Computed values

When monoclinic K2OsO2F4 (space group #12) is calculated with SevenNet-0 (machine-learned potential), the formation energy per atom is -2.0 eV atom⁻¹. When CdZn2Te3 (space group Imm2) is calculated with hybrid DFT (HSE06), the formation energy per atom is -0.6 eV atom⁻¹. We ran DFT (r2SCAN) on tetragonal MgHf2In3 (space group #123) and found that its formation energy per atom is -0.2 eV atom⁻¹. When tetragonal CrPt12Pd3 (space group #123) is calculated with hybrid DFT (HSE06) (remark: doubtful), the formation energy per atom is -0.1 eV atom⁻¹. We ran DFT (r2SCAN) on tetragonal MgCd2ZnTe4 (space group #111) and found that its formation energy per atom is -0.7 eV atom⁻¹. When hexagonal NbC2 (niobium dicarbide) (space group #194) is calculated with DFT-LDA (remark: doubtful: it includes the strain energy of another functional's geometry), the formation energy per atom is 0.7 eV atom⁻¹. We ran TPSS on HgZn3Se3Te (space group Pm) (remark: doubtful: it includes the strain energy of another functional's geometry) and found that its formation energy per atom is -0.5 eV atom⁻¹. We ran DFT (PBEsol) on triclinic BeAg2SnTe3S (space group #1) and found that its formation energy per atom is -0.2 eV atom⁻¹. When tetragonal Pd4In3Al (space group #123) is calculated with hybrid DFT (HSE06) (remark: doubtful: it includes the strain energy of another functional's geometry), the formation energy per atom is -0.8 eV atom⁻¹. When orthorhombic Nb2Mn2FeAl (space group #63) is calculated with DFT (PBEsol), the formation energy per atom is -0.3 eV atom⁻¹. We ran vdW-DF3-opt2 on orthorhombic SrZn2Al5 (space group #71) (remark: doubtful: it includes the strain energy of another functional's geometry) and found that its formation energy per atom is -0.2 eV atom⁻¹. When monoclinic GeBiSbTe4 (space group #11) is calculated with MACE-MPA-0 (machine-learned potential) (remark: doubtful: it includes the strain energy of another functional's geometry), the formation energy per atom is -0.2 eV atom⁻¹. When orthorhombic Hf3TaNi2 (space group #42) is calculated with SevenNet-l3i5 (machine-learned potential), the formation energy per atom is -0.3 eV atom⁻¹. We ran rev-vdW-DF2 on monoclinic NbWCl8 (space group #5) and found that its formation energy per atom is -1.2 eV atom⁻¹. We ran DFT (PBEsol) on orthorhombic YZr5In6 (space group #71) and found that its formation energy per atom is -0.4 eV atom⁻¹. We ran DFT (r2SCAN) on orthorhombic Mg4La2PtPd (space group #38) and found that its formation energy per atom is -0.6 eV atom⁻¹. When tetragonal Ca5Ga (space group #123) is calculated with SCAN+rVV10 (remark: doubtful: it includes the strain energy of another functional's geometry), the formation energy per atom is -0.2 eV atom⁻¹. When tetragonal Mg6IrZn (space group #139) is calculated with DFT-LDA, the formation energy per atom is -0.1 eV atom⁻¹. We ran PET-MAD-S 1.6 (machine-learned potential) on monoclinic CsKZn2SbP (space group #12) and found that its formation energy per atom is -0.5 eV atom⁻¹. We ran DFT (r2SCAN) on orthorhombic ScCoP (space group #62) and found that its formation energy per atom is -1.2 eV atom⁻¹. We ran hybrid DFT (HSE06) on tetragonal Mn3Co2Pt3Ni4 (space group #99) and found that its formation energy per atom is -0.4 eV atom⁻¹. When monoclinic Ti2TaAl9 (space group #12) is calculated with DFT (PBEsol), the formation energy per atom is -0.4 eV atom⁻¹. We ran r²SCAN+rVV10 on monoclinic PtTa2Se6 (space group #12) and found that its formation energy per atom is -0.8 eV atom⁻¹. When monoclinic Na5HF4 (space group #12) is calculated with DFT (r2SCAN), the formation energy per atom is -2.4 eV atom⁻¹. We ran SevenNet-l3i5 (machine-learned potential) on monoclinic Al2InGa3As2Sb4 (space group #5) and found that its formation energy per atom is 0.0 eV atom⁻¹. We ran r²SCAN+SOC on cubic V3Ru (space group #225) and found that its formation energy per atom is -0.3 eV atom⁻¹. When monoclinic Ca2BiF (space group #14) is calculated with DFT-LDA (remark: doubtful: it includes the strain energy of another functional's geometry), the formation energy per atom is -2.2 eV atom⁻¹. We ran DFT (PBEsol) on HfTi2Se (space group Cmcm) and found that its formation energy per atom is -0.7 eV atom⁻¹. We ran DFT (r2SCAN) on monoclinic Y2Cu2Ga (space group #15) and found that its formation energy per atom is -0.4 eV atom⁻¹. When hexagonal HfNiGa (space group #189) is calculated with DFT (r2SCAN), the formation energy per atom is -0.7 eV atom⁻¹. We ran AM05 on MnAg3Se4 (space group I-42m) (remark: doubtful: it includes the strain energy of another functional's geometry) and found that its formation energy per atom is 0.0 eV atom⁻¹. We ran BLYP on Pd2GeSi (space group P21) (remark: doubtful: it includes the strain energy of another functional's geometry) and found that its formation energy per atom is -0.1 eV atom⁻¹.